1T-TiSe2 (P-3m1) / r²SCAN+D3(BJ) / length of lattice vector a: 3.537 Å / unit-cell edge length c: 6.028 Å / density: 5.232 g/cc / average nearest-neighbour interatomic distance: 2.546 Å / minimum pair distance r_min around Ti sites: 2.546 Å; vs experiment: a = 3.54 Å (CdI2 type), density = 5.26 g/cm³ (hexagonal)
Mn2 S8 Ti1 V1 (No. 2), ordered, space group P-1, 67% unlike pairs / r²SCAN+rVV10 / length of lattice vector a: 6.542 Å / b-axis lattice constant: 6.578 Å / unit-cell edge length c: 6.694 Å / density: 3.515 g/cc / average nearest-neighbour interatomic distance: 2.354 Å
Sr2TeSe2 (I4/mmm), at 2 GPa / HSE06 / length of lattice vector a: 4.254 Å / unit-cell edge length c: 16.29 Å / density: 5.190 g/cc / average nearest-neighbour interatomic distance: 2.911 Å / shortest Te nearest-neighbour distance: 2.804 Å / largest Te–ligand distance in the first coordination shell: 2.804 Å
Co2 Fe1 Ni1 Pt4 (No. 10), +1% equibiaxial strain in (100) / PBEsol / length of lattice vector a: 4.491 Å / b-axis lattice constant: 2.698 Å / unit-cell edge length c: 8.890 Å / density: 15.98 g/cc / average nearest-neighbour interatomic distance: 2.618 Å / shortest Ni nearest-neighbour distance: 2.620 Å
Sc7Ni2Te2 (Imm2), +3% uniaxial strain along [100] / r2SCAN / length of lattice vector a: 3.781 Å / b-axis lattice constant: 14.23 Å / unit-cell edge length c: 8.899 Å / density: 4.766 g/cc / average nearest-neighbour interatomic distance: 2.729 Å / shortest Ni nearest-neighbour distance: 2.601 Å
Bi2 F8 Fe1 (No. 12), +1.5% equibiaxial strain in (001) / HSE06 / length of lattice vector a: 10.14 Å / b-axis lattice constant: 7.450 Å / unit-cell edge length c: 4.717 Å / density: 6.235 g/cc / average nearest-neighbour interatomic distance: 2.112 Å / shortest Bi nearest-neighbour distance: 2.139 Å
Se6 Ta1 Ti1 Zr1 (No. 156), -3% equibiaxial strain in (0001) / r²SCAN+rVV10 / length of lattice vector a: 3.501 Å / unit-cell edge length c: 18.77 Å / density: 6.615 g/cc / average nearest-neighbour interatomic distance: 2.591 Å / shortest Ta nearest-neighbour distance: 2.595 Å / largest Ta–ligand distance in the first coordination shell: 2.595 Å
LaZrSbO6 (P312) / PBEsol / length of lattice vector a: 5.410 Å / unit-cell edge length c: 5.103 Å / density: 5.749 g/cc / average nearest-neighbour interatomic distance: 2.063 Å
Al1 In5 P5 Sb1 (No. 156) / r2SCAN / length of lattice vector a: 4.193 Å / unit-cell edge length c: 20.69 Å / density: 4.628 g/cc / average nearest-neighbour interatomic distance: 2.531 Å / shortest P nearest-neighbour distance: 2.357 Å / largest P–ligand distance in the first coordination shell: 2.574 Å
RbNaMgCdBi2 (Pmm2) / HSE06 / length of lattice vector a: 4.786 Å / b-axis lattice constant: 4.802 Å / unit-cell edge length c: 8.967 Å / density: 5.344 g/cc / average nearest-neighbour interatomic distance: 3.190 Å
NpAlGa (P6/mmm), +3.6% biaxial strain in the (0001) plane / PBEsol / length of lattice vector a: 4.909 Å / unit-cell edge length c: 10.85 Å / density: 9.794 g/cc / average nearest-neighbour interatomic distance: 2.691 Å / shortest Np nearest-neighbour distance: 2.646 Å / largest Np–ligand distance in the first coordination shell: 3.162 Å
Co6 Ge1 Mn5 (No. 71) / PBEsol / length of lattice vector a: 3.977 Å / b-axis lattice constant: 5.639 Å / unit-cell edge length c: 11.95 Å / density: 8.683 g/cc / average nearest-neighbour interatomic distance: 2.429 Å / shortest Co nearest-neighbour distance: 2.425 Å
Cd3 Mg1 S6 Zn2 (No. 156), -3% equibiaxial strain in (11-20) / HSE06 / length of lattice vector a: 3.970 Å / unit-cell edge length c: 19.23 Å / density: 4.203 g/cc / average nearest-neighbour interatomic distance: 2.414 Å / shortest Cd nearest-neighbour distance: 2.493 Å / largest Cd–ligand distance in the first coordination shell: 2.519 Å
MoS2 (molybdenum disulfide) (No. 187) / r²SCAN+D3(BJ) / length of lattice vector a: 3.169 Å / unit-cell edge length c: 19.07 Å / density: 4.808 g/cc / average nearest-neighbour interatomic distance: 2.401 Å; vs experiment: MoS2 (C7 type, P63/mmc): density = 5 g/cm³ (single crystal, X-ray density)
Co3 Fe3 Pt2 (No. 69), -0.75% equibiaxial strain in (010) / PBEsol / length of lattice vector a: 7.199 Å / b-axis lattice constant: 7.353 Å / unit-cell edge length c: 7.236 Å / density: 12.74 g/cc / average nearest-neighbour interatomic distance: 2.552 Å / shortest Fe nearest-neighbour distance: 2.552 Å
C5 Hf1 Nb2 Si2 (No. 160), -1.5% equibiaxial strain in (0001) / r2SCAN / length of lattice vector a: 3.239 Å / unit-cell edge length c: 42.08 Å / density: 6.260 g/cc / average nearest-neighbour interatomic distance: 1.967 Å / shortest C nearest-neighbour distance: 1.848 Å / largest C–ligand distance in the first coordination shell: 2.222 Å
O1 Pr1 Se2 V1 (No. 12), -1% equibiaxial strain in (001) / PBEsol / length of lattice vector a: 11.24 Å / b-axis lattice constant: 3.763 Å / unit-cell edge length c: 8.287 Å / density: 6.929 g/cc / average nearest-neighbour interatomic distance: 2.303 Å / shortest V nearest-neighbour distance: 1.952 Å
W2V2S5Te3 (Pm), -0.75% biaxial strain in the (100) plane / r²SCAN+D3(BJ) / length of lattice vector a: 5.719 Å / b-axis lattice constant: 3.262 Å / unit-cell edge length c: 13.18 Å / density: 6.846 g/cc / average nearest-neighbour interatomic distance: 2.440 Å / shortest V nearest-neighbour distance: 2.304 Å
Ti2Br3ClI2 (Pm) / HSE06+D3 / length of lattice vector a: 6.773 Å / b-axis lattice constant: 6.039 Å / unit-cell edge length c: 6.954 Å / density: 4.059 g/cc / average nearest-neighbour interatomic distance: 2.540 Å / ∠(a, c) of the conventional cell: 116.0 degrees
Al2 Fe1 Ir2 Mn1 Nb2 (No. 115), +0.75% equibiaxial strain in (001) / PBEsol / length of lattice vector a: 4.312 Å / unit-cell edge length c: 6.022 Å / density: 10.90 g/cc / average nearest-neighbour interatomic distance: 2.627 Å / shortest Fe nearest-neighbour distance: 2.625 Å / largest Fe–ligand distance in the first coordination shell: 2.629 Å
O1 Sb1 Y1 Zn1 (No. 129) / r2SCAN / length of lattice vector a: 4.069 Å / unit-cell edge length c: 9.442 Å / density: 6.203 g/cc / average nearest-neighbour interatomic distance: 2.489 Å
Ba2 O4 Ta1 (No. 139), -1.6% uniaxial strain parallel to [001] / r2SCAN / length of lattice vector a: 4.111 Å / unit-cell edge length c: 13.16 Å / density: 7.756 g/cc / average nearest-neighbour interatomic distance: 2.198 Å / shortest Ta nearest-neighbour distance: 2.008 Å / largest Ta–ligand distance in the first coordination shell: 2.055 Å
Al3 As1 Ga5 N7 (No. 156) / r²SCAN+rVV10 / length of lattice vector a: 3.117 Å / unit-cell edge length c: 23.84 Å / density: 4.987 g/cc / average nearest-neighbour interatomic distance: 1.944 Å
Al1 Ga2 Lu1 Ni4 (No. 166) / r2SCAN / length of lattice vector a: 4.036 Å / unit-cell edge length c: 23.32 Å / density: 8.722 g/cc / average nearest-neighbour interatomic distance: 2.425 Å / shortest Ga nearest-neighbour distance: 2.380 Å / largest Ga–ligand distance in the first coordination shell: 3.124 Å